With HSE06, we obtain for hydrogen interstitial (H_i) in amorphous In2O3 (remark: a learned potential made the glass; not checked against measurements; the RPA puts such levels lower in energy) a standard deviation across samples of the (+1/-1) charge transition level, using the most stable site for each charge state (hydride only for charge -1) of 0.12 eV. Calculations on O-site vacancy in amorphous quaternary In–Ga–Zn–O, In:Ga:Zn = 3:1:2 with DD-PBE0 (remark: a learned potential made the glass; not checked against measurements; some of its traps are shallow in r2SCAN, and may ionise in a larger cell) yield a σ[ε(+2/0)] over samples, each charge at its lowest-energy site of 0.17 eV.